crystal, space group, system, functional, remark, result, expt.
Ga5Sb4Bi, "Cm, no. 8", -, DFT-PBEsol, -, atomic volume 29.2 Å3/atom, -
LiCdCoF6, "P-31c, no. 163", spin polarization neglected, HSE03, -, computed energy gap 4.73 eV, -
Sc3GaAl2N6, Amm2, -, DFT (LDA), -, "computed direct gap E_g,dir 1.689 eV", -
Sr2N, "R-3m, no. 166", -, DFT-PBEsol, -, DOS near E_F (about ±0.2 eV) 0.322 states/eV per atom; Fermi velocity averaged over the Fermi surface 4.644 10⁵ m/s, -
β-tin-type InSb, -, -0.8% (001) biaxial strain, DFT-PBEsol, -, length of lattice vector a 5.763 Å; c 3.173 Å; crystal density 7.455 g/cm3; nearest-neighbor distance averaged over all atoms 2.989 Å; min. In–1NN distance 2.989 Å; longest In bond length in the first coordination shell 3.173 Å, "unstrained InSb (cubic, F-43m): density 5.78 g/cm³"
Nb3MoRu5Co3, "Pmm2, no. 25", -, DFT-PBE, -, longest Nb bond length in the first coordination shell 2.924 Å, -
TaRuCoNi, F-43m, -, PBE+rVV10L, -, total magnetic moment per atom 0.47 μB per atom, -
Sn2Si3CGe4, "R3m, no. 160", -, DFT-PBEsol, -, atomic volume 21.7 Å3/atom, -
B3 ZnO, -, uniaxial [111] strain of -0.8%, GW (G0W0 from PBE), -, computed energy gap 1.67 eV, "unstrained ZnO (zinc blende, F-43m): band gap 3.27 eV"
LaTe, "Pm-3m, no. 221", -, PET-MAD-S 1.6 (machine-learned potential), -, ΔE_f -1.58 eV per atom, "LaTe (Fm-3m): formation enthalpy -279.2 kJ/mol (298 K, Knudsen effusion mass spectrometry)"
Pb2ZrGeO6, Pmm2, -, DFT (LDA), -, "computed direct gap E_g,dir 2.084 eV", -
CsCl-type RhAl, -, -, DFT-PBE, doubtful, Fermi velocity averaged over the Fermi surface 5.038 10⁵ m/s, -
SnC, P3m1, -, DFT (LDA), -, ΔE_f 1.22 eV per atom, -
orthorhombic PbCl2, -, +2.4% (010) biaxial strain, DFT-PBEsol, -, frequency of the lowest Γ-point optical mode (negative values denote imaginary frequencies) 18.34 cm-1; ε_∞ (isotropic average) 5.055; direction-averaged n(0) 2.248, "unstrained PbCl2 (Pnma): electronic permittivity 4.5 (square of refractive index); unstrained PbCl2 (cotunnite, Pnma): refractive index 2.217 (at 589 nm, natural mineral)"
LaPdAl3, "I4mm, no. 107", -, PET-MAD-S 1.6 (machine-learned potential), without LO-TO splitting, maximum zone-center phonon frequency (no LO-TO splitting) 302 cm-1, -
WMo3Te8, "Imm2, no. 44", -0.8% (010) biaxial strain, rVV10, -, strain energy 1.481 meV/atom; mean in-plane stress (negative in compression) -1.129 GPa, -
LuAl3O6, "R-3, no. 148", -, DFT-PBE, -, ΔE_f -3.06 eV per atom, -
Hg4SnSe5, "I4/mmm, no. 139", -, DFT-PBEsol, -, crystal density 9.314 g/cm3; nearest-neighbor distance averaged over all atoms 2.829 Å; length of lattice vector a 4.042 Å; c 28.72 Å; average Hg-site bond length (6 nearest neighbors) 2.866 Å, -
TaCrC2, P4/mmm, on the lattice of TaMoC2, optB86b-vdW, -, DOS near E_F (about ±0.2 eV) 0.492 states/eV per atom; Fermi velocity averaged over the Fermi surface 3.402 10⁵ m/s; spin polarization near E_F 41.54 %; maximum local spin moment 2.294 μ_B, -
TiZr2TaSi4, "Pmm2, no. 25", uniaxial [010] strain of +0.8%, DFT-PBE, -, atomic volume 16.7 Å3/atom, -
Sr2SnTiO6, "Fm-3m, no. 225", uniaxial [110] strain of -1.2%, PET-OMAD-S+D3(BJ) (machine-learned potential), -, atomic volume 12.3 Å3/atom, -
PbBr4, "P-43m, no. 215", keeping the SnBr4 lattice, HSE06@PBE, -, computed energy gap 1.52 eV, -
WMoSe2Te2, "P-6m2, no. 187", -0.75% (0001) biaxial strain, B3PW91, -, "computed direct gap E_g,dir 1.247 eV", -
Au10SnBi, "C2, no. 5", -, DFT-PBE, -, atomic volume 19.4 Å3/atom, -